surface reaction CCHC(C)O(ads) + O(ads) → CCC(C)O(ads) + OH(ads) on Mo(110); RPBE//rev-vdW-DF2 (remark: not checked against measurements); reaction energy (each species adsorbed separately): 1.37 eV
the reaction Ni(CH3)Cl* → NiCl* + CH3* on Al/Ni-terminated NiAl(110); r2SCAN+rVV10//rev-vdW-DF2 (remark: this method puts whole depositions too far uphill); reaction energy (each species adsorbed separately): 0.33 eV
Cu native-oxide surrogate, Cu2O(100) with 5.6 bridging OH per square nanometer, reaction O-H* + MoF6 → O-MoF5* + HF, 1.43 nm² of surface per supercell; r2SCAN+rVV10 (remark: not checked against measurements); reaction energy (from the separated reactants to the adsorbed products): -2.19 eV
methylated amorphous SiO2 (a model of SiOCH), with 2.8 Si-CH3 and 1.4 OH per nm², reaction OH* + tBuCOOH → O2CtBu* + H2O (tBuCOOH = pivalic acid), 1.45 nm² cell; HSE06-D3(BJ)//r2SCAN+rVV10 (remark: not checked against measurements; one patch of a glass that a learned potential made; the slab may have a lower form); reaction energy (from the separated reactants to the adsorbed products): -0.21 eV; reaction energy (from the separated reactants to the separated products): -0.11 eV; desorption energy of the gaseous product: 0.10 eV
*Ti(CH3)Cl3 + *SiCl3 → *Ti(CH3)Cl2 + *SiCl4 on Si-terminated C54-type TiSi2(111); r2SCAN+rVV10//rev-vdW-DF2 (remark: this method puts whole depositions too far uphill; a pose that displaces a surface atom is lower); reaction energy (each species adsorbed separately): 0.88 eV
adsorbed RuCl2(CO)3 + adsorbed H → adsorbed RuCl(CO)3 + adsorbed HCl on Al-terminated RuAl(100); r2SCAN+rVV10//rev-vdW-DF2 (remark: this method puts whole depositions too far uphill); reaction energy (each species adsorbed separately): 1.03 eV
OH* dissociation to H* and O* on the Si-terminated Mo5Si3(110) surface; r2SCAN+rVV10//rev-vdW-DF2 (remark: not checked against measurements); reaction energy (each species adsorbed separately): -0.75 eV
pristine Cu(111), reaction C2H3O2* → CH3* + CO2 at a full inhibitor layer of acetic acid (bound by AcOH → C2H3O2* + ½ H2; 6.7 per nm²), 1.48 nm² of surface per supercell; r2SCAN+rVV10 (remark: this method missed its lab check on layers' densities and losses; the gaseous product is hardly bound there); reaction energy (to the adsorbed products): 2.63 eV
reaction Mo((CH3)3CN)2* → Mo((CH3)3CN)* + (CH3)3CN* on Si-terminated Mo3Si(110); r2SCAN+rVV10//rev-vdW-DF2 (remark: this method puts whole depositions too far uphill); reaction energy (each species adsorbed separately): 0.23 eV
a-Al2O3 (7.2 OH/nm²), reaction O-[C3H7Cl2Si]* + MoO2Cl2 → O-MoOCl2(O[C3H7Cl2Si])* at a full inhibitor layer of trichloro(propyl)silane (bound by Si(nPr)Cl3 + H* → SiC3H7Cl2* + HCl; 2.7 per nm²), less one molecule per cell,, 1.11 nm² of surface per supercell; optB88-vdW//r2SCAN+rVV10 (remark: not checked against measurements; one patch of a glass that a learned potential made; the slab has a lower form); reaction energy (from the separated reactants to the adsorbed products): -0.95 eV
NH3* + F* -> NH2* + HF* on Al/Rh-terminated RhAl (110); optB88-vdW//rev-vdW-DF2 (remark: not checked against measurements); reaction energy (each species adsorbed separately): 1.01 eV
reaction IrF6* + Si* → IrF5* + SiF* on Si-terminated IrSi(011) (axes b < a < c); optB88-vdW//rev-vdW-DF2 (remark: this method puts whole depositions too far uphill); reaction energy (each species adsorbed separately): -2.41 eV
elementary step CH2CHCC* + * → CHCHCC* + H* on Ru(10-15); optB88-vdW//rev-vdW-DF2 (remark: not checked against measurements); reaction energy (each species adsorbed separately): 0.09 eV
a-Ta2O5 (4.7 OH/nm²), reaction HfCp2Cl2 → HfC10H10Cl* + Cl* (HfCp2Cl2 = dichlorobis(cyclopentadienyl)hafnium), 1.27 nm² of surface per supercell; rev-vdW-DF2//r2SCAN+rVV10 (remark: not checked against measurements; one patch of a glass that a learned potential made; other bonds change too; the slab has a lower form); reaction energy (from the separated reactants to the adsorbed products): -1.39 eV
mono-H-terminated Si(111), one H per top-layer Si, etch step (*Si)SiCl3 → *SiCl + SiCl2(g) (SiCl2 leaving), periodic surface cell, 1.15 nm² in area; HSE06-D3(BJ)//r2SCAN+rVV10 (remark: not checked against measurements); reaction energy (to the adsorbed products, before desorption): 1.72 eV
bare W(110), reaction Et2S → C4H9S* + H* (by C-H scission; Et2S = diethyl sulfide), 1.13 nm² cell; rev-vdW-DF2//r2SCAN+rVV10 (remark: not checked against measurements); reaction energy (from the separated reactants to the adsorbed products, with the surface annealed): -2.73 eV
NiCl2* + SiI3* -> NiCl* + SiClI3* on Si-terminated NiSi2 (111); RPBE//rev-vdW-DF2 (remark: this method puts whole depositions too far uphill); reaction energy (each species adsorbed separately): 0.10 eV
Mo(NH2)F* → MoF* + NH2* on the Mo/N-terminated β-Mo2N(001) surface; rev-vdW-DF2 (remark: this method puts whole depositions too far uphill); reaction energy (each species adsorbed separately): 0.51 eV
the reaction TiNBr* → TiBr* + N* on N/Ti-terminated TiN(100); rev-vdW-DF2 (remark: this method puts whole depositions too far uphill); reaction energy (each species adsorbed separately): 2.96 eV
a-HfO2 (6.7 OH/nm²), reaction [C5H7O2]* + Hf(NMe2)4 → NMe2* + [C5H7O2]Hf(NMe2)3* (Hf(NMe2)4 = tetrakis(dimethylamido)hafnium) at a full inhibitor layer of acetylacetone (enol) (bound by Hacac + OH* → C5H7O2* + H2O; 3.3 per nm²), 1.19 nm² of surface per supercell; rev-vdW-DF2//r2SCAN+rVV10 (remark: not checked against measurements; a product has no bond to the surface, and might desorb; one patch of a glass that a learned potential made); reaction energy (from the separated reactants to the adsorbed products): -0.52 eV
amorphous MoO3 with 4.1 OH per nm² (a model of molybdenum's native oxide), reaction O-H* + MoO2Cl2 → O-MoO2Cl* + HCl, 1.46 nm² cell; HSE06-D3(BJ)//r2SCAN+rVV10 (remark: not checked against measurements; one patch of a glass that a learned potential made); reaction energy (from the separated reactants to the separated products): -0.19 eV
Al–N(CH3)2 bond cleavage in Al(N(CH3)2)2Br* giving Al(N(CH3)2)Br* + N(CH3)2* on the Al termination of Al3Ti(110); optB88-vdW//rev-vdW-DF2 (remark: this method puts whole depositions too far uphill); reaction energy (each species adsorbed separately): 0.04 eV
the reaction CH3F* → CH3* + F* on Ir(111); r2SCAN+rVV10//rev-vdW-DF2 (remark: not checked against measurements); reaction energy (each species adsorbed separately): -0.51 eV
amorphous Hf2Si2O5N2 network, reaction Si-O + H2O → Si-OH + H-O of one molecule with one Si-O bond, lowest obtained in a survey of bonds of the same type; r2SCAN+rVV10 (remark: this method missed its lab check on reaction energies; a learned potential made the glass; the search is unsure in glasses with a metal; includes a lasting rearrangement of the glass); reaction energy (from the free gas and the empty glass, negative if favourable): -1.12 eV